Simulation summary

| Compound | Symmetry | Method | Result |
|---|---|---|---|
| BaV10O15 | Cmce, No. 64 | r2SCAN+U | hole mass parallel to the c-axis 21 m₀ |
| Cs2PaPu2Se6 | C2/m, No. 12 | r2SCAN+rVV10 | hole effective mass along [100] 20 m₀ |
| ZnGeF4 | C2/c, No. 15 | r2SCAN+rVV10 | effective hole mass along the ab-plane normal 0.58 m₀; mh* along b 1.4 m₀; hole effective mass along [100] 2.2 m₀ |
| LuOBr | R-3m | r2SCAN+rVV10 | basal-plane hole effective mass 1.2 m₀; hole mass parallel to the c-axis 7.1 m₀ |
| GeO2 | I41/amd, No. 141 | r2SCAN | basal-plane hole effective mass 2.2 m₀; hole mass parallel to the c-axis 6.7 m₀ |
| Na5B2P3O13 | P21, No. 4 | r2SCAN | mh* along b 19 m₀; m* of holes at 4° from the c-axis 20 m₀ |
| Na2CuSiS4 | I-4, No. 82 | r2SCAN | basal-plane hole effective mass 3.8 m₀; hole mass parallel to the c-axis 2.5 m₀ |
| ZnInGaTe4 | I-4, No. 82 | r2SCAN+rVV10 | basal-plane hole effective mass 0.53 m₀; hole mass parallel to the c-axis 0.58 m₀ |
| CrNbO4 | Pbcn, No. 60 | r2SCAN+U | hole effective mass along [100] 3.5 m₀; hole mass parallel to the c-axis 7.2 m₀; mh* along b 38 m₀ |
| Cd2Sn2AsP3 | C2, No. 5 | r2SCAN+rVV10 | effective mass of holes normal to the (100) plane 0.29 m₀; mh* along b 0.41 m₀; hole mass parallel to the c-axis 0.45 m₀ |
| Ca3ScTa3N8 | R-3m, No. 166 | r2SCAN | basal-plane hole effective mass 0.38 m₀; hole mass parallel to the c-axis 3.3 m₀ |
| Na4Sc3AlO8 | R-3m | r2SCAN | basal-plane hole effective mass 1.4 m₀; hole mass parallel to the c-axis 9.2 m₀ |